amorphous InGaZnO4 (cooled at 270 K/ps), O atom (bonded to 2 Ga and 1 Zn; 3.13 Å from the defect) at an O vacancy (charge +2; the missing O was bonded to 2 In, 1 Ga and 1 Zn; nearest metals In at 2.3 Å, Zn at 2.5 Å, In at 3.0 Å, Ga at 3.3 Å and Ga at 3.4 Å) by r2SCAN (remark: such values missed their lab check; a learned potential made the glass; includes a lasting rearrangement of the glass) → quadrupole coupling C_Q of ¹⁷O 5.03 MHz, field-gradient asymmetry η 0.53